Calculated properties

compound & space group & functional & volume [Å³/atom] \\
\hline
BaPtSb & P-6m2 & TPSS & 30 \\
ordered SnS$_{0.5}$Se$_{0.5}$ & Pmm2 & revPBE & 28 \\
ordered Sc$_{0.8}$Al$_{0.2}$N & Immm & DFT (PBEsol) & 11 \\
HfZrC2 & Fd-3m & DFT (PBEsol) & 12 \\